{"compound": "V2ZrHfS8", "space_group": "No. 1", "method": "PBEsol", "mean bond length at the Zr site for 7-fold coordination [angstrom]": 2.590}